## bare Ru(0001) versus amorphous HfO2 with 6.7 OH per nm², initial uptake of bis(ethylcyclopentadienyl)ruthenium after the inhibitor butanal (100 Pa; a full layer wherever it stays), precursor at 10 Pa
transition-state theory on optB88-vdW//r²SCAN+rVV10 (no better than guessing on published processes) results
remark: r2SCAN+rVV10 missed its lab check on sticking probabilities; first steps on ideal surfaces, not a film's selectivity; one patch of a glass that a learned potential made; the limits are for a further step that takes 1 s or no time; this approach missed its lab check on selectivity; uptake on HfO2 is rough; uptake on Ru(0001) is rough
lower bound on the uptake rate on Ru(0001) relative to that on HfO2 at 150 °C, as log10: -11.0
lower bound on the uptake rate on Ru(0001) relative to that on HfO2 at 250 °C, as log10: -10.0
log10(uptake rate on Ru(0001) / uptake rate on HfO2) at 150 °C, upper limit: 2.0
log10(uptake rate on Ru(0001) / uptake rate on HfO2) at 250 °C, upper limit: 0.7